Crystal  System  Method  Remark  Result
gaseous GeMe2Br2  name: dibromodimethylgermane  ωB97M-V//ωB97X-D3(BJ)  not checked against measurements  ionization energy without geometry relaxation 10.18 eV; adiabatic IP 9.52 eV; adiabatic electron affinity E_ea 0.94 eV; anion vertical detachment energy 2.71 eV
gaseous Ta(NtBu)(NMe2)2  name: (tert-butylimido)bis(dimethylamido)tantalum  r2SCAN-D4//ωB97X-D3(BJ)  not checked against measurements  ionization energy without geometry relaxation 6.44 eV; adiabatic IP 5.83 eV; VEA 0.35 eV; adiabatic electron affinity E_ea 0.43 eV; anion vertical detachment energy 0.43 eV
gaseous AlClBr2  name: dibromochloroaluminium  ωB97M-V//ωB97X-D3(BJ)  -  ionization energy without geometry relaxation 11.05 eV; adiabatic IP 10.53 eV
gaseous InO(OH)  name: hydroxooxoindium  ωB97M-V//ωB97X-D3(BJ)  not checked against measurements  ionization energy without geometry relaxation 9.35 eV; adiabatic IP 9.13 eV; VEA 0.69 eV; adiabatic electron affinity E_ea 1.61 eV